crystal  system  functional  remark  result
a-WO₃ with 4.1 OH/nm² (W native oxide model)  ethanol adsorbed, 1.46 nm² surface unit cell  transition-state theory on ωB97M-V//r²SCAN+rVV10  not checked against measurements; one patch of a glass that a learned potential made  Arrhenius activation energy of molecular desorption at 250 °C 0.77 eV; base-10 logarithm of the rate constant for desorption of the intact molecule in s⁻¹ at 150 °C 8.7; base-10 logarithm of the rate constant for desorption of the intact molecule in s⁻¹ at 250 °C 10.5; base-10 logarithm of the rate constant for desorption of the intact molecule in s⁻¹ at 350 °C 11.7; base-10 logarithm of the rate constant for desorption of the intact molecule in s⁻¹ at 450 °C 12.5
Si(100)-(2×1), with one OH and one H on each dimer, and every OH on the same side of the row  aniline adsorbed, 1.18 nm² cell  transition-state theory on ωB97M-V//r²SCAN+rVV10  not checked against measurements  Arrhenius activation energy of molecular desorption at 250 °C 0.67 eV; base-10 logarithm of the rate constant for desorption of the intact molecule in s⁻¹ at 150 °C 9.8; base-10 logarithm of the rate constant for desorption of the intact molecule in s⁻¹ at 250 °C 11.3; base-10 logarithm of the rate constant for desorption of the intact molecule in s⁻¹ at 350 °C 12.4; base-10 logarithm of the rate constant for desorption of the intact molecule in s⁻¹ at 450 °C 13.1
a-Ta₂O₅ surface (4.7 OH·nm⁻²) after conversion of Mo(CO)₆ to Mo(CO)₅* with CO evolution  H2 adsorbed, 1.27 nm² surface unit cell  transition-state theory on rev-vdW-DF2//r²SCAN+rVV10  not checked against measurements; one patch of a glass that a learned potential made; the slab has a lower form  Arrhenius activation energy of molecular desorption at 250 °C 0.01 eV; base-10 logarithm of the rate constant for desorption of the intact molecule in s⁻¹ at 150 °C 12.5; base-10 logarithm of the rate constant for desorption of the intact molecule in s⁻¹ at 250 °C 12.6; base-10 logarithm of the rate constant for desorption of the intact molecule in s⁻¹ at 350 °C 12.6; base-10 logarithm of the rate constant for desorption of the intact molecule in s⁻¹ at 450 °C 12.6
non-crystalline Si₃N₄ with 4.3 surface NH₂ and 4.3 surface NH per square nanometer  WCl5 adsorbed on a full inhibitor layer of acetic acid (bound by AcOH + NH2* → C2H3O2* + NH3; 4.3 per nm²), less one molecule per cell,, 1.16 nm² surface unit cell  transition-state theory on HSE06-D3(BJ)//r²SCAN+rVV10  not checked against measurements; one patch of a glass that a learned potential made; the slab has a lower form; with estimated vibrations  Arrhenius activation energy of molecular desorption at 400 °C 1.30 eV; base-10 logarithm of the rate constant for desorption of the intact molecule in s⁻¹ at 250 °C 5.6; base-10 logarithm of the rate constant for desorption of the intact molecule in s⁻¹ at 400 °C 8.4; base-10 logarithm of the rate constant for desorption of the intact molecule in s⁻¹ at 550 °C 10.1
methylated amorphous SiO₂ as a model for SiOCH, with 2.8 Si–CH₃ nm⁻² and 1.4 OH nm⁻²  dimethylbis(methylcyclopentadienyl)hafnium adsorbed, 1.45 nm² surface unit cell  transition-state theory on rev-vdW-DF2//r²SCAN+rVV10  not checked against measurements; one patch of a glass that a learned potential made; the slab may have a lower form  Arrhenius activation energy of molecular desorption at 250 °C 0.62 eV; base-10 logarithm of the rate constant for desorption of the intact molecule in s⁻¹ at 150 °C 10.3; base-10 logarithm of the rate constant for desorption of the intact molecule in s⁻¹ at 250 °C 11.7; base-10 logarithm of the rate constant for desorption of the intact molecule in s⁻¹ at 350 °C 12.7
Mo (110), bare  bis(ethylcyclopentadienyl)ruthenium adsorbed on a full inhibitor layer of (dimethylamino)trimethylsilane (bound by SiMe3(NMe2) → SiC5H14N* + ½ H2; 2.0 per nm²), less one molecule per cell,, 1.54 nm² surface unit cell  transition-state theory on optB88-vdW//r²SCAN+rVV10  not checked against measurements; with estimated vibrations  Arrhenius activation energy of molecular desorption at 250 °C 2.92 eV; base-10 logarithm of the rate constant for desorption of the intact molecule in s⁻¹ at 150 °C -16.4; base-10 logarithm of the rate constant for desorption of the intact molecule in s⁻¹ at 250 °C -9.7; base-10 logarithm of the rate constant for desorption of the intact molecule in s⁻¹ at 350 °C -5.2
non-crystalline TiO₂ with 4.1 surface OH groups per square nanometer  MoO2Cl2 adsorbed on a full inhibitor layer of ethanol (bound by EtOH + OH* → C2H5O* + H2O; 4.1 per nm²), less one molecule per cell,, 1.46 nm² surface unit cell  transition-state theory on HSE06-D3(BJ)//r²SCAN+rVV10  not checked against measurements; one patch of a glass that a learned potential made; with estimated vibrations  Arrhenius activation energy of molecular desorption at 400 °C 1.50 eV; base-10 logarithm of the rate constant for desorption of the intact molecule in s⁻¹ at 250 °C 3.4; base-10 logarithm of the rate constant for desorption of the intact molecule in s⁻¹ at 400 °C 6.7; base-10 logarithm of the rate constant for desorption of the intact molecule in s⁻¹ at 550 °C 8.7
W (110), bare  MoF6 adsorbed, 1.13 nm² surface unit cell  transition-state theory on rev-vdW-DF2//r²SCAN+rVV10  this method missed its lab check on desorption  Arrhenius activation energy of molecular desorption at 250 °C 2.51 eV; base-10 logarithm of the rate constant for desorption of the intact molecule in s⁻¹ at 150 °C -13.5; base-10 logarithm of the rate constant for desorption of the intact molecule in s⁻¹ at 250 °C -7.8; base-10 logarithm of the rate constant for desorption of the intact molecule in s⁻¹ at 350 °C -3.9; base-10 logarithm of the rate constant for desorption of the intact molecule in s⁻¹ at 450 °C -1.2
O-terminated TiN(111) with 1 ML O on the sites of the next N layer and H on 1/3 of the O atoms  tricarbonyl(1,3-cyclohexadiene)ruthenium adsorbed, 0.93 nm² surface unit cell  transition-state theory on r²SCAN+rVV10  not checked against measurements  Arrhenius activation energy of molecular desorption at 250 °C 0.78 eV; log10 of the pre-exponential for desorption of the adsorbed molecule without reaction, in s⁻¹, at 250 °C 18.1; base-10 logarithm of the rate constant for desorption of the intact molecule in s⁻¹ at 150 °C 8.8; base-10 logarithm of the rate constant for desorption of the intact molecule in s⁻¹ at 250 °C 10.6; base-10 logarithm of the rate constant for desorption of the intact molecule in s⁻¹ at 350 °C 11.8; base-10 logarithm of the rate constant for desorption of the intact molecule in s⁻¹ at 450 °C 12.6
non-crystalline HfO₂ with 6.7 surface OH groups per square nanometer  MoO2Cl2 adsorbed on a full inhibitor layer of acetylacetone (enol) (bound by Hacac + OH* → C5H7O2* + H2O; 3.3 per nm²), 1.19 nm² surface unit cell  transition-state theory on HSE06-D3(BJ)//r²SCAN+rVV10  not checked against measurements; one patch of a glass that a learned potential made; with estimated vibrations  Arrhenius activation energy of molecular desorption at 400 °C 0.64 eV; base-10 logarithm of the rate constant for desorption of the intact molecule in s⁻¹ at 250 °C 10.2; base-10 logarithm of the rate constant for desorption of the intact molecule in s⁻¹ at 400 °C 11.6; base-10 logarithm of the rate constant for desorption of the intact molecule in s⁻¹ at 550 °C 12.5
a-Al₂O₃ with 7.2 F/nm²  MoF6 adsorbed, 1.11 nm² surface unit cell  transition-state theory on r²SCAN+rVV10  not checked against measurements; a lower, reacted state exists; includes a rearrangement of the surface; one patch of a glass that a learned potential made; the slab has a lower form  Arrhenius activation energy of molecular desorption at 250 °C 2.10 eV; log10 of the pre-exponential for desorption of the adsorbed molecule without reaction, in s⁻¹, at 250 °C 18.0; base-10 logarithm of the rate constant for desorption of the intact molecule in s⁻¹ at 150 °C -7.1; base-10 logarithm of the rate constant for desorption of the intact molecule in s⁻¹ at 250 °C -2.3; base-10 logarithm of the rate constant for desorption of the intact molecule in s⁻¹ at 350 °C 1.0; base-10 logarithm of the rate constant for desorption of the intact molecule in s⁻¹ at 450 °C 3.3
Cu (111), bare  RuO4 adsorbed on a full inhibitor layer of iodoethane (bound by EtI → C2H5* + I*; 2.7 per nm²), less one molecule per cell,, 1.48 nm² surface unit cell  transition-state theory on rev-vdW-DF2//r²SCAN+rVV10  not checked against measurements; with estimated vibrations  Arrhenius activation energy of molecular desorption at 250 °C 2.73 eV; base-10 logarithm of the rate constant for desorption of the intact molecule in s⁻¹ at 150 °C -15.5; base-10 logarithm of the rate constant for desorption of the intact molecule in s⁻¹ at 250 °C -9.3; base-10 logarithm of the rate constant for desorption of the intact molecule in s⁻¹ at 350 °C -5.1
Ru(0001), with a full layer of H in fcc hollows  (cyclopentadienyl)tris(dimethylamido)hafnium adsorbed, 1.01 nm² cell  transition-state theory on rev-vdW-DF2//r²SCAN+rVV10  not checked against measurements; a lower, reacted state exists; another reaction may be faster  Arrhenius activation energy of molecular desorption at 250 °C 0.76 eV; base-10 logarithm of the rate constant for desorption of the intact molecule in s⁻¹ at 150 °C 10.1; base-10 logarithm of the rate constant for desorption of the intact molecule in s⁻¹ at 250 °C 11.8; base-10 logarithm of the rate constant for desorption of the intact molecule in s⁻¹ at 350 °C 13.0
Co native oxide surface model: wurtzite CoO(0001), 5.7 OH/nm², all bridging  bis(ethylcyclopentadienyl)ruthenium adsorbed on a full inhibitor layer of acetylacetone (enol) (bound by Hacac + OH* → C5H7O2* + H2O; 2.8 per nm²), less one molecule per cell,, 1.40 nm² surface unit cell  transition-state theory on HSE06-D3(BJ)//r²SCAN+rVV10  not checked against measurements; with estimated vibrations  Arrhenius activation energy of molecular desorption at 250 °C 0.76 eV; base-10 logarithm of the rate constant for desorption of the intact molecule in s⁻¹ at 150 °C 9.1; base-10 logarithm of the rate constant for desorption of the intact molecule in s⁻¹ at 250 °C 10.9; base-10 logarithm of the rate constant for desorption of the intact molecule in s⁻¹ at 350 °C 12.1
NH₂/NH₃-terminated AlN(0001), with NH₂ on 3/4 and NH₃ on 1/4 of the topmost Al atoms  (2,4-dimethylpentadienyl)(ethylcyclopentadienyl)ruthenium adsorbed, 1.00 nm² surface unit cell  transition-state theory on r²SCAN+rVV10  not checked against measurements; crowded by its periodic images; the polar slab has an unscreened field  Arrhenius activation energy of molecular desorption at 250 °C 0.69 eV; log10 of the pre-exponential for desorption of the adsorbed molecule without reaction, in s⁻¹, at 250 °C 17.7; base-10 logarithm of the rate constant for desorption of the intact molecule in s⁻¹ at 150 °C 9.5; base-10 logarithm of the rate constant for desorption of the intact molecule in s⁻¹ at 250 °C 11.1; base-10 logarithm of the rate constant for desorption of the intact molecule in s⁻¹ at 350 °C 12.1; base-10 logarithm of the rate constant for desorption of the intact molecule in s⁻¹ at 450 °C 12.9
clean germanium (100) surface with p(2×2) ordering of buckled dimers  SiHCl3 adsorbed, 1.28 nm² surface unit cell  transition-state theory on optB88-vdW//r²SCAN+rVV10  not checked against measurements  Arrhenius activation energy of molecular desorption at 250 °C 0.42 eV; base-10 logarithm of the rate constant for desorption of the intact molecule in s⁻¹ at 150 °C 11.0; base-10 logarithm of the rate constant for desorption of the intact molecule in s⁻¹ at 250 °C 12.0; base-10 logarithm of the rate constant for desorption of the intact molecule in s⁻¹ at 350 °C 12.6; base-10 logarithm of the rate constant for desorption of the intact molecule in s⁻¹ at 450 °C 13.0